First-principles data

HISS gives Np₂Rh₂In (P4/mbm, No. 127) a density of states within about 0.2 eV of the Fermi energy of 0.407 states/eV per atom, a spin polarization P close to the Fermi level of 0.48 % and a maximum local spin moment of 3.131 μB.
GGA-PBEsol predicts that the (001) facet of Au₂Ga₅ (C2/c, No. 15) (thickness t = 12.3 Å) has a density of states within about 0.2 eV of the Fermi energy of 0.330 states/eV per atom.